DFT results

formula	space group	method	theoretical energy gap [eV]
TiMgSr3N4	Pnna, #52	DFT-HSE06	2.80
CuSrAs	P6_3/mmc, #194	DFT-r2SCAN	0.10
CaPbF4	I41/amd	DFT-HSE06	6.09
ZnBrCl	Pna2_1, #33	DD-r2SCANH with spin-orbit coupling	6.50
KGeCl3	R-3, #148	r2SCAN+rVV10	3.99
LaBN	C2/m, #12	DFT-r2SCAN	0.00
Rb2CdGeO4	I-4	DFT-HSE06	4.03
RbPN2	I-42d, #122	DFT-HSE06	4.62
In3SbSe2	P3m1, #156	DFT-HSE06	0.00
BaKSb	P6_3/mmc, #194	G0W0 with spin-orbit coupling	1.08
PtBaNaH3	P6_3/mmc, #194	DFT-HSE06	1.82
GaIn2FeTe4	C2, #5	r2SCAN+rVV10	0.32